With rev-vdW-DF2, we obtain for the surface reaction HCOOH_ads → HCO_ads + OH_ads on Mo(110) with a F precoverage of 7.1 × 10¹⁴ atoms/cm² (1.12 nm² cell) (remark: the barrier may be too high, as the path starts above the reactants' lowest state; the layer rearranges into a higher form than its reference, and a lower one may exist) a length of the breaking C-O bond in the transition state of 1.88 Å, an absolute value of the transition-state imaginary frequency, frozen slab of 287 cm^-1, a net Bader charge of the adsorbate at the transition state of -0.87 e and a zero-point energy contribution to the forward activation barrier of -0.07 eV.
Calculations on the O-transfer step from adsorbed HCO to the Rh(111) surface, HCO* → CH* + O* with rev-vdW-DF2 yield a length of the breaking C-O bond in the transition state of 1.81 Å, an absolute value of the transition-state imaginary frequency, frozen slab of 553 cm^-1, a net Bader charge of the adsorbate at the transition state of -0.74 e and a zero-point energy contribution to the forward activation barrier of -0.05 eV.
With rev-vdW-DF2, we obtain for the O-transfer step from adsorbed CNC(CH3)NCHO to the Ir(111) surface, CNC(CH3)NCHO* → CHNC(CH3)NC* + O* a length of the breaking C-O bond in the transition state of 1.97 Å, an absolute value of the transition-state imaginary frequency, frozen slab of 333 cm^-1, a net Bader charge of the adsorbate at the transition state of -1.09 e and a zero-point energy contribution to the forward activation barrier of -0.10 eV.
With rev-vdW-DF2, we obtain for the reaction CO* → C* + O* on Ru(10-11) a length of the breaking C-O bond in the transition state of 1.76 Å, an absolute value of the transition-state imaginary frequency, frozen slab of 562 cm^-1, a net Bader charge of the adsorbate at the transition state of -1.21 e and a zero-point energy contribution to the forward activation barrier of -0.05 eV.
Calculations on the reaction CH3C(O)2N* → CH3C(O)N* + O* on Cu(111) with rev-vdW-DF2 yield a length of the breaking C-O bond in the transition state of 1.72 Å, an absolute value of the transition-state imaginary frequency, frozen slab of 337 cm^-1, a net Bader charge of the adsorbate at the transition state of -1.84 e and a zero-point energy contribution to the forward activation barrier of -0.03 eV.